formula	space group	case	functional	remark	result
AuAs	P-3m1, trigonal	in the PtAs lattice	HSE12s	-	density of states within about 0.2 eV of the Fermi level 0.320 states/eV per atom; mean Fermi velocity 9.813 10⁵ m/s
TaW4Ti	Cmm2, orthorhombic	-	vdW-DF2	-	density of states within about 0.2 eV of the Fermi level 0.942 states/eV per atom
BaZnGe3	I4mm, tetragonal	-	DFT-PBEsol	-	density of states within about 0.2 eV of the Fermi level 0.302 states/eV per atom; Drude plasma energy (mean over directions) 5.999 eV; Drude plasma energy (in the basal plane) 7.172 eV; resistivity times mean free path, ρλ (mean over directions) 14.34 10⁻¹⁶ Ω m²; resistivity times mean free path, ρλ (in the basal plane) 10.32 10⁻¹⁶ Ω m²
Ir2Si	P-62m	-	HISS	-	density of states within about 0.2 eV of the Fermi level 0.726 states/eV per atom
YAsTe	P4/nmm	at 3 GPa	AM05	-	density of states within about 0.2 eV of the Fermi level 0.336 states/eV per atom
Mo2RuCu	P4mm, tetragonal	-	optB88-vdW	-	density of states within about 0.2 eV of the Fermi level 1.050 states/eV per atom; mean Fermi velocity 2.572 10⁵ m/s
YNiGe2	Amm2, orthorhombic	-	LAK	-	density of states within about 0.2 eV of the Fermi level 0.464 states/eV per atom; mean Fermi velocity 3.780 10⁵ m/s
Sr6AsN	C2/m, monoclinic	-3% strain along [100], no Poisson relaxation	DFT-r2SCAN	-	density of states within about 0.2 eV of the Fermi level 0.759 states/eV per atom; energy relative to the unstrained cell 5.597 meV/atom; uniaxial stress, positive in tension -1.466 GPa
YCu3Al2	P6/mmm	-	DFT-HSE06	-	density of states within about 0.2 eV of the Fermi level 0.338 states/eV per atom
NiCu6Zn	P4/mmm, tetragonal	-	DFT-HSE06	-	density of states within about 0.2 eV of the Fermi level 0.259 states/eV per atom
Mo3WN2	Pmm2	+2% uniaxial strain along [001]	MN15-L	-	density of states within about 0.2 eV of the Fermi level 0.361 states/eV per atom
Mn2CoSn	F-43m	+1.2% uniaxial strain along [111]	DFT-PBEsol	doubtful	density of states within about 0.2 eV of the Fermi level 1.068 states/eV per atom; mean Fermi velocity 1.034 10⁵ m/s; spin polarisation near the Fermi level 83.57 %; largest spin moment on one atom 2.985 μB; energy relative to the unstrained cell 1.264 meV/atom; uniaxial stress, positive in tension 2.714 GPa